Simulation summary

[DFT (LDA)] magnesium- and silicon-codoped wurtzite AlN, with 8.33% and 8.33% of cation sites occupied, respectively, biaxially strained (-3%) (0001) film, single Al₄₀Mg₄Si₄N₄₈ SQS, coherent polarization reversal through the layered hexagonal phase (remark: the same calculation in r2SCAN+rVV10 missed its lab check; real films switch at far lower fields): theoretical intrinsic coercivity from the steepest slope of the polarization-reversal path, forward = 51.0 MV/cm, intrinsic coercive field for backward switching, from the steepest slope of the energy path = 49.8 MV/cm
[DFT (LDA)] wurtzite AlN with In on 12.5% of the cation sites and Gd on 12.5% of the cation sites, stress-free, one quasi-random Al36In6Gd6N48 cell, uniform polarization reversal through the layered hexagonal structure (remark: the same calculation in r2SCAN+rVV10 missed its lab check; real films switch at far lower fields): theoretical intrinsic coercivity from the steepest slope of the polarization-reversal path, forward = 27.3 MV/cm, intrinsic coercive field for backward switching, from the steepest slope of the energy path = 27.1 MV/cm
[DFT-PBEsol] Si-substituted Pca2₁ Hf₀.₂₅Zr₀.₇₅O₂, 6.25% of cation sites, zero stress, single Zr₂₃Hf₇Si₂O₆₄ SQS, homogeneous polarization switching via Pbcm, O ions crossing the cation planes (remark: the same calculation in r2SCAN+rVV10 missed its lab check; a more distorted form of the stress-free polar phase is lower; real films switch at far lower fields): theoretical intrinsic coercivity from the steepest slope of the polarization-reversal path, forward = 19.2 MV/cm, intrinsic coercive field for backward switching, from the steepest slope of the energy path = 18.7 MV/cm
[DFT-PBEsol] Y- and H-doped o-Hf₀.₅Zr₀.₅O₂ (Pca2₁), Y on 6.25% of cation sites and H on 3.12% of anion sites, no applied stress, one quasirandom Hf₁₅Zr₁₅Y₂O₆₂H₂ supercell, single-domain homogeneous reversal by way of the T phase (P4_2/nmc) (remark: the same calculation in r2SCAN+rVV10 missed its lab check; real films switch at far lower fields): theoretical intrinsic coercivity from the steepest slope of the polarization-reversal path, forward = 11.2 MV/cm, intrinsic coercive field for backward switching, from the steepest slope of the energy path = 10.1 MV/cm
[DFT-PBEsol] Pca2₁ ZrO₂ with 6.25% Nd on cation sites, compensated by vacancies on 1.56% of O sites, uniform switching through the tetragonal structure, (111) film, ε_biax = -2%, one quasirandom Zr₃₀Nd₂O₆₃ cell (remark: the same calculation in r2SCAN+rVV10 missed its lab check; real films switch at far lower fields): theoretical intrinsic coercivity from the steepest slope of the polarization-reversal path, forward = 20.5 MV/cm, intrinsic coercive field for backward switching, from the steepest slope of the energy path = 8.7 MV/cm
[r2SCAN+rVV10] Pca2₁ Hf₀.₇₅Zr₀.₂₅O₂ with 3.12% Mg on cation sites, compensated by vacancies on 1.56% of O sites, no applied stress, one quasirandom Hf₂₃Zr₈MgO₆₃ supercell, single-domain homogeneous reversal by way of the T phase (P4_2/nmc) (remark: this method missed its lab check; real films switch at far lower fields): theoretical intrinsic coercivity from the steepest slope of the polarization-reversal path, forward = 13.7 MV/cm, intrinsic coercive field for backward switching, from the steepest slope of the energy path = 12.6 MV/cm
[r2SCAN+rVV10] polar orthorhombic (Pca21) HfO2 with Y on 6.25% of the cation sites and compensating vacancies on 1.56% of the O sites, with the dopants filling adjacent cation planes in turn, normal to the polar phase's c axis, stress-free, Hf30Y2O63 cell, uniform polarization reversal through the tetragonal structure (remark: this method missed its lab check; real films switch at far lower fields): theoretical intrinsic coercivity from the steepest slope of the polarization-reversal path, forward = 15.0 MV/cm, intrinsic coercive field for backward switching, from the steepest slope of the energy path = 14.2 MV/cm
[DFT-PBEsol] ZrO₂:Se in the polar Pca21 orthorhombic phase, 6.25% anion-site substitution, shift-across path via Pbcm (O crosses the cation planes), homogeneous reversal, Zr₃₂O₆₀Se₄ cell, zero stress (remark: the same calculation in r2SCAN+rVV10 missed its lab check; real films switch at far lower fields): theoretical intrinsic coercivity from the steepest slope of the polarization-reversal path, forward = 11.3 MV/cm, intrinsic coercive field for backward switching, from the steepest slope of the energy path = 11.4 MV/cm
[DFT (LDA)] polar orthorhombic (Pca21) Hf₀.₅Zr₀.₅O₂ with Si on 3.12% of the cation sites and Ce on 3.12% of the cation sites, no applied stress, one quasirandom Hf₁₅Zr₁₅SiCeO₆₄ supercell, single-domain homogeneous reversal by way of the T phase (P4_2/nmc) (remark: the same calculation in r2SCAN+rVV10 missed its lab check; the tetragonal structure is distorted; real films switch at far lower fields): theoretical intrinsic coercivity from the steepest slope of the polarization-reversal path, forward = 11.7 MV/cm, intrinsic coercive field for backward switching, from the steepest slope of the energy path = 9.1 MV/cm
[r2SCAN+rVV10] zinc- and zirconium-codoped wurtzite AlN, with 16.7% and 16.7% of cation sites occupied, respectively, biaxially strained (0%) (0001) film, single Al₃₂Zn₈Zr₈N₄₈ SQS, coherent polarization reversal through the layered hexagonal phase (remark: this method missed its lab check; real films switch at far lower fields): theoretical intrinsic coercivity from the steepest slope of the polarization-reversal path, forward = 27.5 MV/cm, intrinsic coercive field for backward switching, from the steepest slope of the energy path = 27.3 MV/cm
[DFT (LDA)] polar orthorhombic (Pca21) Hf0.75Zr0.25O2 with Ga on 6.25% of the cation sites and compensating vacancies on 1.56% of the O sites, stress-free, one quasi-random Hf23Zr7Ga2O63 cell, uniform polarization reversal through the tetragonal structure (remark: the same calculation in r2SCAN+rVV10 missed its lab check; the tetragonal structure is distorted; real films switch at far lower fields): theoretical intrinsic coercivity from the steepest slope of the polarization-reversal path, forward = 9.7 MV/cm, intrinsic coercive field for backward switching, from the steepest slope of the energy path = 7.0 MV/cm
[DFT-r2SCAN] calcium- and titanium-codoped wurtzite AlN, with 8.33% and 8.33% of cation sites occupied, respectively, biaxially strained (0%) (0001) film, single Al₄₀Ca₄Ti₄N₄₈ SQS, coherent polarization reversal through the layered hexagonal phase (remark: the same calculation in r2SCAN+rVV10 missed its lab check; real films switch at far lower fields): theoretical intrinsic coercivity from the steepest slope of the polarization-reversal path, forward = 32.9 MV/cm, intrinsic coercive field for backward switching, from the steepest slope of the energy path = 31.7 MV/cm